{"formula": "underdense amorphous InGaZnO4 of density 4.75 g/cm³", "case": "H atom (neighbours Ga at 1.56 Å (which has 3 O); nearest O at 2.70 and 2.84 Å) at an O vacancy holding one H (charge 0; as H on metal; the missing O was bonded to 2 In and 1 Ga; nearest metals Ga at 1.7 Å, In at 2.7 Å, Zn at 3.3 Å, Ga at 3.3 Å and In at 3.4 Å)", "xc": "HSE06 on r2SCAN geometries", "remark": "not checked against measurements; a learned potential made the glass", "A_iso(¹H) [MHz]": 2.5, "smallest-magnitude eigenvalue of the ¹H hyperfine matrix [MHz]": 1.6, "principal hyperfine parameter Aii of ¹H (second largest in magnitude) [MHz]": 1.9, "principal value of A(¹H) with the largest magnitude [MHz]": 4.1}